First-principles data

crystal  system  functional  remark  C_Q(⁷¹Ga) [MHz]
amorphous-phase InGaZnO4  Ga atom (bonded to 5 O; 2.67 Å from the defect) at interstitial H (charge -1; as a hydroxyl; nearest metals Ga at 2.5 Å, Ga at 2.7 Å, In at 2.7 Å, Zn at 2.7 Å and Ga at 2.8 Å)  LAK on r²SCAN geometries  such values missed their lab check; a learned potential made the glass; it may ionize in a larger cell; metals trap two of the electrons, and in HSE06 such forms are almost never as stable as charge +1; includes a lasting rearrangement of the glass  11.9